Calculations on CH2CO on Mo(111) with rev-vdW-DF2 (remark: this method missed its lab check) yield an adsorption energy (negative if bound) of -2.68 eV and a formation energy (against CH4(g), H2O(g) and H2(g)) of 1.19 eV.
Calculations on Nb(NtBu)(NEt2)3 adsorbed on α-cristobalite SiO2(101) with 4.9 single silanols per nm² (associative (non-dissociative) adsorption at 0.61 nm⁻²) with ωB97M-V//r²SCAN+rVV10 (remark: the same calculation in r2SCAN+rVV10 missed its lab check; at best metastable, as a reacted form is lower in r2SCAN+rVV10) yield an adsorption energy (negative if bound) of -1.24 eV.
With RPBE-D3//r²SCAN+rVV10, we obtain for H2S on Si(100)-(2×1) with each dimer atom capped by a single H (associative (non-dissociative) adsorption at 0.85 nm⁻²) (remark: not checked against measurements) an adsorption energy (negative if bound) of -0.18 eV.
With rev-vdW-DF2, we obtain for O2 adsorbed on bare Pt(111) (coverage 0.94 per nm², intact) (remark: the same calculation in r2SCAN+rVV10 missed its lab check) an adsorption energy (negative if bound) of -0.80 eV.
Calculations on MeCHO adsorbed on bare Cu(111) (coverage 1.14 per nm², intact) with vdW-DF2 (remark: the same calculation in r2SCAN+rVV10 missed its lab check) yield an adsorption energy (negative if bound) of -0.29 eV.
Calculations on Hf(OEt)4 adsorbed on TiN(111), with a full layer of O in the places of the next N, and H on one O in three (associative (non-dissociative) adsorption at 0.62 nm⁻²) with r²SCAN+rVV10 (remark: not checked against measurements; an idealized termination; counts from the monomer, though the vapour can be largely dimers; at best metastable, as a reacted form is lower in r2SCAN+rVV10) yield an adsorption energy (negative if bound) of -2.63 eV.
Calculations on acetylacetone (enol) adsorbed on bare rutile TiO2(110) (associative (non-dissociative) adsorption at 0.87 nm⁻²) with r²SCAN+rVV10 (remark: depends on the slab's thickness; at best metastable, as a reacted form is lower in r2SCAN+rVV10) yield an adsorption energy (negative if bound) of -1.71 eV.
Calculations on HNMe2 adsorbed on Si0.5Ge0.5(100)-(2×1), with one H on each dimer atom (associative (non-dissociative) adsorption at 0.82 nm⁻²) with ωB97M-V//r²SCAN+rVV10 (remark: not checked against measurements; one random arrangement of the alloy) yield an adsorption energy (negative if bound) of -0.38 eV.
Calculations on surface-bound MoOI2 on silicon-terminated Mo3Si(110) with rev-vdW-DF2 (remark: this method missed its lab check) yield an adsorption energy (negative if bound) of -4.75 eV and a formation energy (against Mo(s), HI(g), H2O(g) and H2(g)) of -3.80 eV.
Calculations on trimethylindium adsorbed on clean GaAs(110) (associative (non-dissociative) adsorption at 0.74 nm⁻²) with HSE06-D3//r²SCAN+rVV10 (remark: the same calculation in r2SCAN+rVV10 missed its lab check; partly dissociated, with a bond stretched by over 18%; at best metastable, as a reacted form is lower in r2SCAN+rVV10) yield an adsorption energy (negative if bound) of -1.66 eV.
With vdW-DF2, we obtain for PH3 adsorbed on the bare (111) facet of Ir (associative (non-dissociative) adsorption at 0.98 nm⁻²) (remark: the same calculation in r2SCAN+rVV10 missed its lab check; at best metastable, as a reacted form is lower in r2SCAN+rVV10) an adsorption energy (negative if bound) of -1.34 eV.
Calculations on RuOF adsorbed on Ru(0001) precovered with 5.9 N per nm² (1.02 nm² cell) with rev-vdW-DF2 (remark: this method missed its lab check on clean surfaces) yield an adsorption energy (negative if bound) of -3.93 eV and a change in adsorption energy from the clean surface (positive if weaker) of 1.04 eV.